DFT results

At the rev-vdW-DF2 level, the reaction Mo(PhMe)2* → Mo(cyclo[C(CH2)CHCHCHCHCH])(PhMe)* + H* on Mo(110) precovered with 9.1 NH per nm² (slab area 1.75 × 10⁻¹⁴ cm² per cell) (remark: this method missed its lab check on clean surfaces' barriers; the layer has a lower arrangement that the search missed; the barrier may be too high, as the path starts above the reactants' lowest state; the layer rearranges into a higher form than its reference, and a lower one may exist; any barrier to entering the layer is left out) shows an energy of the transition state relative to the gas-phase reactant of -0.04 eV.